Computed values

Crystal	Symmetry	Functional	Result
Fe2ScB2C	I4/mmm, No. 139	r²SCAN	elastic constant C11 249 GPa; elastic constant C12 188 GPa; elastic constant C13 80.6 GPa; elastic constant C33 412 GPa; elastic constant C44 69.3 GPa; elastic constant C66 176 GPa
In2NbCl4F2	C2/m	r²SCAN+rVV10	electron effective mass mn* (density of states) 15 m0; effective density of states at the conduction band edge at 300 K 1.5e+21 per cm³; energy offset of the next same-spin conduction band 0.00 eV; effective hole mass 2.9 m0; hole DOS effective mass 4.7 m0; Nv at 300 K 2.5e+20 per cm³